Calculated properties

Task: estimate the PBEsol + dilute-defect thermodynamics with r²SCAN vibrations result for a scandium monovacancy in Al3Sc (scandium trialuminide) [Pm-3m] (remark: the same calculation in r2SCAN missed its lab check on diffusion in compounds).
Answer: log₁₀ of the thermal-equilibrium defect concentration per lattice site at 400 °C at exact stoichiometry -10.0, log10 of the equilibrium defect concentration per lattice site at 400 °C with 0.2 at.% excess Al -3.1 and log10 of the equilibrium defect concentration per lattice site at 400 °C with 0.2 at.% excess Sc -16.2

Q: What does r²SCAN+rVV10 give for the reaction Ru(dmbd)(CO)3 → Ru(dmbd)(CO)2* + CO* (Ru(dmbd)(CO)3 = tricarbonyl(2,3-dimethylbutadiene)ruthenium) at a full inhibitor layer of butanal (bound by butanal → C4H7O* + ½ H2; 3.8 per nm²), less one molecule per cell, on bare (0001) face of ruthenium (1.57 nm² supercell) (remark: an unconfirmed saddle; the inhibitors move aside, over an unknown barrier)?
A: The min of the two reacting Ru-C distances at the TS is 2.12 angstrom, the d_long(Ru-C) of the reacting pairs at the TS is 2.62 angstrom and the saddle-point distance d_TS between the reacting Ru atoms is 3.33 angstrom.

Q: What does transition-state theory on r²SCAN+rVV10 give for Mo(CO)6 adsorbed on a full inhibitor layer of acetic acid (bound by AcOH + OH* → C2H3O2* + H2O; 5.4 per nm²) on OH-terminated amorphous Al2O3 (7.2 OH nm⁻²) (supercell area 1.11 nm², p_gas = 10 Pa) (remark: not checked against measurements; one patch of a glass that a learned potential made; the reference layer relaxed to a lower form; the slab has a lower form; with estimated vibrations)?
A: The base-10 logarithm of the equilibrium fractional coverage of the intact adsorbate at 250 °C, without reactions is -7.9.

Task: estimate the ωB97M-V//ωB97X-D3(BJ) result for the gas-phase dissociation BMe2(NCO)⁺ → BMe(NCO) + CH3⁺ (remark: not checked against measurements).
Answer: energy change on dissociation at 0 K 4.27 eV